DFT results

Crystal	Space group	Case	Theory	Density of states within about 0.2 eV of the Fermi level [states/eV per atom]	Mean Fermi velocity [10⁵ m/s]	Largest spin moment on one atom [μB]
1T-VSe2	P-3m1	+1% uniaxial deformation along [0001]	LDA	0.739	3.298	0.000